As measured, YC2 (I4/mmm) has a density of 4.58 g/cm³ (X-ray density) and a cohesive energy of 6.81 eV per atom (tetragonal, atomization energy from thermochemical data at 298 K). According to DFT-PBE, tetragonal yttrium dicarbide has a crystallographic density Dx of 4.48 g/cm3, a decomposition energy (negative if stable) of 63 meV per atom, a cohesive energy per atom of 6.85 eV atom⁻¹ and a N(EF) of 0.26 per eV per atom.

At the DFT-r2SCAN level, AlH5Na2 (C2/c) shows a crystallographic density Dx of 1.52 g/cm3 and a cohesive energy per atom of 2.40 eV atom⁻¹.

According to DFT-r2SCAN, Na2HgS2 (Ibam) has a crystallographic density Dx of 4.27 g/cm3, a decomposition energy (negative if stable) of 89 meV per atom and a cohesive energy per atom of 2.55 eV atom⁻¹.

According to DFT-PBE, CsCl-type HgMg has a crystallographic density Dx of 8.70 g/cm3, a decomposition energy (negative if stable) of -48 meV per atom, a cohesive energy per atom of 1.07 eV atom⁻¹ and a N(EF) of 0.35 per eV per atom.

At the r2SCAN+rVV10 level, AuCoSn2 (P-3m1) shows a crystallographic density Dx of 10.77 g/cm3, a decomposition energy (negative if stable) of 23 meV per atom, a cohesive energy per atom of 3.99 eV atom⁻¹ and a N(EF) of 0.50 per eV per atom.

At the r2SCAN+rVV10 level, FI2Lu2N (P-4m2) shows a crystallographic density Dx of 7.73 g/cm3, a decomposition energy (negative if stable) of 121 meV per atom and a cohesive energy per atom of 5.23 eV atom⁻¹.

As measured, SSeSi (phase not stated) has a density of 2.63 g/cm³ (orthorhombic, shock-synthesised). According to r2SCAN+rVV10, SSeSi (I2_12_12_1) has a crystallographic density Dx of 3.25 g/cm3, a decomposition energy (negative if stable) of 13 meV per atom and a cohesive energy per atom of 4.15 eV atom⁻¹.

According to DFT-PBEsol, LaZrBi (I4/mmm) has a crystallographic density Dx of 8.60 g/cm3 and a N(EF) of 1.09 per eV per atom.

At the r2SCAN+rVV10 level, MgTe4Zn3 (Pnma) shows a crystallographic density Dx of 5.09 g/cm3, a decomposition energy (negative if stable) of 43 meV per atom and a cohesive energy per atom of 2.73 eV atom⁻¹.

According to r2SCAN+rVV10, NiO4Pd (P2/c) has a crystallographic density Dx of 6.77 g/cm3 and a cohesive energy per atom of 4.12 eV atom⁻¹.

According to DFT-r2SCAN, Bi2Ga5HfZr2 (I4/mmm) has a crystallographic density Dx of 9.29 g/cm3, a cohesive energy per atom of 4.10 eV atom⁻¹ and a N(EF) of 0.38 per eV per atom.

At the DFT-r2SCAN level, Ca2IP2Sc (P-3m1) shows a crystallographic density Dx of 3.42 g/cm3, a decomposition energy (negative if stable) of 68 meV per atom and a cohesive energy per atom of 4.29 eV atom⁻¹.